{"compound": "gaseous WO2(NEt2)2", "system": "name: bis(diethylamido)dioxotungsten", "method": "G0W0@ωB97X-D3(BJ)//ωB97X-D3(BJ)", "remark": "not checked against measurements", "binding energy of occupied level 13, counted from the highest, with levels of like energy grouped [eV]": 13.4, "binding energy of occupied level 14, counted from the highest, with levels of like energy grouped [eV]": 13.6, "binding energy of occupied level 15, counted from the highest, with levels of like energy grouped [eV]": 13.7, "binding energy of occupied level 16, counted from the highest, with levels of like energy grouped [eV]": 14.4, "binding energy of occupied level 17, counted from the highest, with levels of like energy grouped [eV]": 14.7, "binding energy of occupied level 18, counted from the highest, with levels of like energy grouped [eV]": 15.1}
{"compound": "gaseous SiH2(NEtMe)", "system": "name: (ethylmethylamido)dihydridosilicon", "method": "G0W0@ωB97X-D3(BJ)//ωB97X-D3(BJ)", "remark": "not checked against measurements", "binding energy of occupied level 13, counted from the highest, with levels of like energy grouped [eV]": 16.1, "binding energy of occupied level 14, counted from the highest, with levels of like energy grouped [eV]": 17.5, "binding energy of occupied level 15, counted from the highest, with levels of like energy grouped [eV]": 17.8, "binding energy of occupied level 16, counted from the highest, with levels of like energy grouped [eV]": 20.0, "binding energy of occupied level 17, counted from the highest, with levels of like energy grouped [eV]": 22.1, "binding energy of occupied level 18, counted from the highest, with levels of like energy grouped [eV]": 24.2}
{"compound": "gaseous RuEt(CO)2", "system": "name: dicarbonyl(ethyl)ruthenium", "method": "G0W0@ωB97X-D3(BJ)//ωB97X-D3(BJ)", "remark": "not checked against measurements", "binding energy of occupied level 13, counted from the highest, with levels of like energy grouped [eV]": 15.9, "binding energy of occupied level 14, counted from the highest, with levels of like energy grouped [eV]": 16.0, "binding energy of occupied level 15, counted from the highest, with levels of like energy grouped [eV]": 18.5, "binding energy of occupied level 16, counted from the highest, with levels of like energy grouped [eV]": 20.3, "binding energy of occupied level 17, counted from the highest, with levels of like energy grouped [eV]": 24.6, "binding energy of occupied level 18, counted from the highest, with levels of like energy grouped [eV]": 34.3}
{"compound": "gaseous Ni(EtCp)", "system": "name: (ethylcyclopentadienyl)nickel", "method": "G0W0@ωB97X-D3(BJ)//ωB97X-D3(BJ)", "remark": "not checked against measurements", "binding energy of occupied level 13, counted from the highest, with levels of like energy grouped [eV]": 10.5, "binding energy of occupied level 14, counted from the highest, with levels of like energy grouped [eV]": 11.8, "binding energy of occupied level 15, counted from the highest, with levels of like energy grouped [eV]": 11.9, "binding energy of occupied level 16, counted from the highest, with levels of like energy grouped [eV]": 12.0, "binding energy of occupied level 17, counted from the highest, with levels of like energy grouped [eV]": 12.4, "binding energy of occupied level 18, counted from the highest, with levels of like energy grouped [eV]": 12.5}
{"compound": "gaseous MoCl5(NCO)", "system": "name: pentachloro(isocyanato)molybdenum", "method": "G0W0@ωB97X-D3(BJ)//ωB97X-D3(BJ)", "remark": "not checked against measurements", "binding energy of occupied level 13, counted from the highest, with levels of like energy grouped [eV]": 16.9, "binding energy of occupied level 14, counted from the highest, with levels of like energy grouped [eV]": 18.0, "binding energy of occupied level 15, counted from the highest, with levels of like energy grouped [eV]": 18.9, "binding energy of occupied level 16, counted from the highest, with levels of like energy grouped [eV]": 24.7, "binding energy of occupied level 17, counted from the highest, with levels of like energy grouped [eV]": 25.1, "binding energy of occupied level 18, counted from the highest, with levels of like energy grouped [eV]": 25.6}
{"compound": "gaseous thd", "system": "name: the neutral radical of the 2,2,6,6-tetramethyl-3,5-heptanedionato ligand", "method": "G0W0@ωB97X-D3(BJ)//ωB97X-D3(BJ)", "remark": "not checked against measurements", "binding energy of occupied level 13, counted from the highest, with levels of like energy grouped [eV]": 14.1, "binding energy of occupied level 14, counted from the highest, with levels of like energy grouped [eV]": 14.5, "binding energy of occupied level 15, counted from the highest, with levels of like energy grouped [eV]": 14.7, "binding energy of occupied level 16, counted from the highest, with levels of like energy grouped [eV]": 15.1, "binding energy of occupied level 17, counted from the highest, with levels of like energy grouped [eV]": 15.3, "binding energy of occupied level 18, counted from the highest, with levels of like energy grouped [eV]": 15.5}
{"compound": "gaseous GeO(OH)", "system": "name: hydroxooxogermanium", "method": "G0W0@ωB97X-D3(BJ)//ωB97X-D3(BJ)", "remark": "not checked against measurements", "binding energy of occupied level 13, counted from the highest, with levels of like energy grouped [eV]": 29.3, "binding energy of occupied level 14, counted from the highest, with levels of like energy grouped [eV]": 31.6}
{"compound": "gaseous Si(allyl)Me3", "system": "name: (allyl)trimethylsilane", "method": "G0W0@ωB97X-D3(BJ)//ωB97X-D3(BJ)", "binding energy of occupied level 13, counted from the highest, with levels of like energy grouped [eV]": 18.4}
{"compound": "gaseous P(CF3)2", "system": "name: bis(trifluoromethyl)phosphorus", "method": "G0W0@ωB97X-D3(BJ)//ωB97X-D3(BJ)", "remark": "not checked against measurements", "binding energy of occupied level 13, counted from the highest, with levels of like energy grouped [eV]": 22.2, "binding energy of occupied level 14, counted from the highest, with levels of like energy grouped [eV]": 24.0, "binding energy of occupied level 15, counted from the highest, with levels of like energy grouped [eV]": 24.7, "binding energy of occupied level 16, counted from the highest, with levels of like energy grouped [eV]": 24.8, "binding energy of occupied level 17, counted from the highest, with levels of like energy grouped [eV]": 38.6, "binding energy of occupied level 19, counted from the highest, with levels of like energy grouped [eV]": 41.2}
{"compound": "gaseous RhOBr2", "system": "name: dibromooxorhodium", "method": "G0W0@ωB97X-D3(BJ)//ωB97X-D3(BJ)", "remark": "not checked against measurements", "binding energy of occupied level 13, counted from the highest, with levels of like energy grouped [eV]": 13.6, "binding energy of occupied level 14, counted from the highest, with levels of like energy grouped [eV]": 13.7, "binding energy of occupied level 15, counted from the highest, with levels of like energy grouped [eV]": 14.4, "binding energy of occupied level 16, counted from the highest, with levels of like energy grouped [eV]": 15.5, "binding energy of occupied level 17, counted from the highest, with levels of like energy grouped [eV]": 15.9, "binding energy of occupied level 18, counted from the highest, with levels of like energy grouped [eV]": 16.1}
{"compound": "gaseous Ru(Me-amd)2(CO)2", "system": "name: dicarbonylbis(N,N'-dimethylacetamidinato)ruthenium", "method": "G0W0@ωB97X-D3(BJ)//ωB97X-D3(BJ)", "remark": "not checked against measurements", "binding energy of occupied level 13, counted from the highest, with levels of like energy grouped [eV]": 14.6, "binding energy of occupied level 14, counted from the highest, with levels of like energy grouped [eV]": 14.9, "binding energy of occupied level 15, counted from the highest, with levels of like energy grouped [eV]": 14.9, "binding energy of occupied level 16, counted from the highest, with levels of like energy grouped [eV]": 15.3, "binding energy of occupied level 17, counted from the highest, with levels of like energy grouped [eV]": 15.3, "binding energy of occupied level 18, counted from the highest, with levels of like energy grouped [eV]": 15.7}
{"compound": "gaseous IrBr2", "system": "name: iridium dibromide", "method": "G0W0@ωB97X-D3(BJ)//ωB97X-D3(BJ)", "remark": "not checked against measurements", "binding energy of occupied level 13, counted from the highest, with levels of like energy grouped [eV]": 24.3, "binding energy of occupied level 14, counted from the highest, with levels of like energy grouped [eV]": 24.8}
{"compound": "gaseous YCl2(NHMe)", "system": "name: dichloro(methylamido)yttrium", "method": "G0W0@ωB97X-D3(BJ)//ωB97X-D3(BJ)", "remark": "not checked against measurements", "binding energy of occupied level 13, counted from the highest, with levels of like energy grouped [eV]": 26.6, "binding energy of occupied level 14, counted from the highest, with levels of like energy grouped [eV]": 33.2}
{"compound": "gaseous Ti(OMe)4(SMe2)", "system": "name: (dimethyl sulfide)tetramethoxotitanium", "method": "G0W0@ωB97X-D3(BJ)//ωB97X-D3(BJ)", "remark": "not checked against measurements", "binding energy of occupied level 13, counted from the highest, with levels of like energy grouped [eV]": 14.9, "binding energy of occupied level 14, counted from the highest, with levels of like energy grouped [eV]": 15.2, "binding energy of occupied level 15, counted from the highest, with levels of like energy grouped [eV]": 15.3, "binding energy of occupied level 16, counted from the highest, with levels of like energy grouped [eV]": 15.5, "binding energy of occupied level 17, counted from the highest, with levels of like energy grouped [eV]": 19.6, "binding energy of occupied level 18, counted from the highest, with levels of like energy grouped [eV]": 21.4}
{"compound": "gaseous TiCl3(OAc)", "system": "name: (acetato)trichlorotitanium", "method": "G0W0@ωB97X-D3(BJ)//ωB97X-D3(BJ)", "remark": "not checked against measurements", "binding energy of occupied level 13, counted from the highest, with levels of like energy grouped [eV]": 17.2, "binding energy of occupied level 14, counted from the highest, with levels of like energy grouped [eV]": 17.5, "binding energy of occupied level 15, counted from the highest, with levels of like energy grouped [eV]": 19.5, "binding energy of occupied level 16, counted from the highest, with levels of like energy grouped [eV]": 24.7, "binding energy of occupied level 17, counted from the highest, with levels of like energy grouped [eV]": 25.1, "binding energy of occupied level 18, counted from the highest, with levels of like energy grouped [eV]": 25.3}
{"compound": "gaseous GeH2(py)", "system": "name: dihydrido(pyridine)germanium", "method": "G0W0@ωB97X-D3(BJ)//ωB97X-D3(BJ)", "remark": "not checked against measurements", "binding energy of occupied level 13, counted from the highest, with levels of like energy grouped [eV]": 21.5, "binding energy of occupied level 14, counted from the highest, with levels of like energy grouped [eV]": 25.1, "binding energy of occupied level 15, counted from the highest, with levels of like energy grouped [eV]": 26.2, "binding energy of occupied level 16, counted from the highest, with levels of like energy grouped [eV]": 30.2}
{"compound": "gaseous CoCl2(OMe2)", "system": "name: dichloro(dimethyl ether)cobalt", "method": "G0W0@ωB97X-D3(BJ)//ωB97X-D3(BJ)", "remark": "not checked against measurements", "binding energy of occupied level 13, counted from the highest, with levels of like energy grouped [eV]": 12.1, "binding energy of occupied level 14, counted from the highest, with levels of like energy grouped [eV]": 12.2, "binding energy of occupied level 15, counted from the highest, with levels of like energy grouped [eV]": 13.0, "binding energy of occupied level 16, counted from the highest, with levels of like energy grouped [eV]": 13.1, "binding energy of occupied level 17, counted from the highest, with levels of like energy grouped [eV]": 13.5, "binding energy of occupied level 18, counted from the highest, with levels of like energy grouped [eV]": 14.4}